Calculated properties

Task: estimate the r2SCAN+rVV10 result for the triclinic As16S17(012) surface (P1, no. 1).
Answer: E_surf 0.12 J m⁻²

Task: estimate the r2SCAN meta-GGA result for the (111) surface of Fe3Zn5 (Cmmm).
Answer: E_surf 1.63 J m⁻²

Q: What does r2SCAN meta-GGA give for the L10 MnPd(101) surface (P4/mmm, no. 123)?
A: The E_surf is 1.58 J m⁻².

Task: estimate the r2SCAN meta-GGA result for the hexagonal NiRu3(10-11) surface (P6_3/mmc, no. 194) (ISPIN = 1).
Answer: E_surf 2.95 J m⁻²

Q: What does r2SCAN meta-GGA give for the trigonal Al2CuRh3(10-13) surface (P-3m1, no. 164)?
A: The E_surf is 2.35 J m⁻².

Q: What does r2SCAN meta-GGA give for the tetragonal Ir3Ru(112) surface (I4/mmm, no. 139)?
A: The E_surf is 2.59 J m⁻².

Task: estimate the r2SCAN+rVV10 result for the orthorhombic NNa5O4W(101) surface (Cmc2_1, no. 36) (remark: may be polar).
Answer: E_surf 0.94 J m⁻²

Task: estimate the r2SCAN+rVV10 result for the stannite CuInSe4Zn2(101) surface.
Answer: E_surf 0.63 J m⁻²

Q: What does r2SCAN meta-GGA give for the orthorhombic Ag8GeS6(100) surface (Pna2_1, no. 33) (remark: perhaps lowered by a distortion)?
A: The E_surf is 0.38 J m⁻².

Task: estimate the r2SCAN meta-GGA result for the cubic CInNd3(211) surface (Pm-3m, no. 221).
Answer: E_surf 1.18 J m⁻²

Q: What does r2SCAN meta-GGA give for the tetragonal Ca3Nb2O8(101) surface (I4_1/a, no. 88)?
A: The E_surf is 0.83 J m⁻².

Q: What does r2SCAN meta-GGA give for the tetragonal GaInSe4Zn(101) surface (I-4, no. 82)?
A: The E_surf is 0.55 J m⁻².

Task: estimate the r2SCAN+rVV10 result for the monoclinic Cd2Hg2Se3Te(20-1) surface (C2, no. 5).
Answer: E_surf 0.43 J m⁻²

Q: What does r2SCAN+rVV10 give for the orthorhombic Dy5Sb2(131) surface (Cmcm, no. 63)?
A: The E_surf is 1.19 J m⁻².

Task: estimate the r2SCAN meta-GGA result for the orthorhombic CdPtSr(100) surface (Pnma, no. 62).
Answer: E_surf 0.84 J m⁻²

Task: estimate the r2SCAN+rVV10 result for the tetragonal AgCuSiTe4Zn(110) surface (I-4, no. 82).
Answer: E_surf 0.59 J m⁻²

Task: estimate the r2SCAN meta-GGA result for the orthorhombic GeInPd4(111) surface (Pnma, no. 62).
Answer: E_surf 1.24 J m⁻²

Q: What does r2SCAN meta-GGA give for the (010) surface of CaBi4O9 (P2/c)?
A: The E_surf is 0.59 J m⁻².

Q: What does r2SCAN+rVV10 give for the tetragonal OsPa2(101) surface (I4/mcm, no. 140)?
A: The E_surf is 2.08 J m⁻².

Q: What does r2SCAN meta-GGA give for the beta-sodium gallate(010) surface?
A: The E_surf is 1.25 J m⁻².

Q: What does r2SCAN meta-GGA give for the rhombohedral Cr3Mg2S8Y(01-12) surface (R-3m, no. 166)?
A: The E_surf is 0.64 J m⁻².

Q: What does r2SCAN meta-GGA give for the hexagonal CuHf5Pb3(11-20) surface (P6_3/mcm, no. 193)?
A: The E_surf is 1.42 J m⁻².

Task: estimate the r2SCAN meta-GGA result for the tetragonal Ge3W5(112) surface (I4/mcm, no. 140).
Answer: E_surf 1.59 J m⁻²

Task: estimate the r2SCAN+rVV10 result for the hexagonal AsKZn(0001) surface (P-6m2, no. 187).
Answer: E_surf 0.56 J m⁻²